According to r²SCAN+rVV10, MoO3-II [P21/m] has an E$_{f}$ of -2.07 eV atom⁻¹. Experiment gives MoO3 (orthorhombic, Pnma) a formation enthalpy of -1.93 eV/atom (298 K).